First-principles data

r2SCAN+rVV10 gives a free-standing Hf$_{0.5}$Zr$_{0.5}$O$_{2}$ slab (parent phase: non-polar orthorhombic Pbcn, orientation: (010), cation layers: 6) (indexed with a = 4.9 Å, b = 5.7 Å, c = 5.2 Å, alternating Hf/Zr layers, coverage of 1 H$_{2}$O per 26 Å² surface cell on each side) (remark: not checked against measurements; it may have no barrier to the lower form; sensitive to the arrangement of H; only metastable) an average bond length d of H$_{2}$O with 1 cation neighbor on the higher-vacuum-level side of 2.30 angstrom and an average Bader charge of H$_{2}$O bonded to 1 cation on the surface with the higher vacuum level of 0.01 e.